DFT results

According to r2SCAN+rVV10, HfCl4 adsorbed on a full inhibitor layer of bis(dimethylamino)dimethylsilane (bound by SiMe2(NMe2)2 + H* → SiC4H12N* + C2H7N; 2.1 per nm²), less one molecule per cell, on a-SiO₂ with a surface OH coverage of 4.1 per nm² (simulation cell cross-section 1.45 nm²) (remark: not checked against measurements; one patch of a glass that a learned potential made; the reference layer relaxed to a lower form; the slab has a lower form) has a non-dissociative adsorption energy (negative if bound) of -1.16 eV.